Q: What does DFT (r2SCAN) give for Cr₃Fe in Cmcm, orthorhombic ((001)-plane biaxial strain: -1.6%) (remark: doubtful: the cells may be in different spin or electronic states, so their differences needn't come from the stated change)?
A: The electronic density of states near the Fermi level (within about 0.2 eV) is 0.851 states/eV per atom.

Q: What does DFT (r2SCAN) give for MgGeS3 in C2/c?
A: The average volume per atom is 20.8 Å³/atom.

Experimentally, CoSi (P213) has a = 4.45 Å (cP8) and a density of 6.592 g/cm³ (FeSi type, X-ray).
Task: estimate the DFT (r2SCAN) result for FeSi-type CoSi.
Answer: a-axis lattice constant 4.383 Å, density ρ 6.864 g/cm^3, mean nearest-neighbour distance 2.293 Å, shortest Si–neighbor distance in the first coordination shell 2.293 Å and longest Si–X distance (X = first-shell neighbor) 2.712 Å

Q: What does DFT (r2SCAN) give for Pd₅Al in Pmmn, orthorhombic?
A: The electronic density of states near the Fermi level (within about 0.4 eV) is 0.792 states/eV per atom, the Voigt–Reuss–Hill shear modulus is 41.23 GPa, the Young's modulus (Voigt–Reuss–Hill average) is 115.1 GPa, the Poisson's ratio (Voigt–Reuss–Hill average) is 0.396, the longitudinal sound velocity v_l (polycrystalline) is 4.749 km/s and the transverse wave speed c_T in a polycrystalline solid is 1.974 km/s.